Formula	Space group	System	Method	Bond length d of the most stretched Rh–Rh pair at a shear strain of 0% [Å]	Bond length d of the most stretched Rh–Rh pair at a shear strain of 1.4% [Å]	Bond length d of the most stretched Rh–Rh pair at a shear strain of 3.5% [Å]	Bond length d of the most stretched Rh–Rh pair at a shear strain of 7% [Å]	Bond length d of the most stretched Rh–Rh pair at a shear strain of 10.5% [Å]	Bond length d of the most stretched Rh–Rh pair at a shear strain of 12.2% [Å]
Rh₂Si	Pnma	Co₂Si structure with b < a < c, sheared on the (010) plane in the [001] direction, remaining stresses relaxed to zero	r2SCAN	2.801	2.818	2.849	2.907	2.975	3.018